- thermal ALD of Mo on Mo(321) using MoOCl₄ and B₂H₆, doses: 10 Pa for 2 s then 100 Pa for 10 s, with 5 s purges: a mean-field microkinetic model on rev-vdW-DF2 (worse than guessing on published processes) (remark: this model missed its lab check; every site acts as a step edge in the model; saturation is unsure, as dense layers rebuild the surface; no growth of Mo, with solid B6O favoured; that may be false, as this functional puts deposition too far uphill; not yet steady) net number of Mo atoms deposited per unit area per cycle at 200 °C 0.00 atoms/nm²